Simulation summary

* MnBiO$_{4}$(010) surface (Cmmm), d$_{slab}$ = 13.5 Å: hybrid DFT (HSE06) density of states within about 0.2 eV of the Fermi level 0.100 states/eV per atom, spin polarisation near the Fermi level 100 %, largest spin moment on one atom 3.297 μB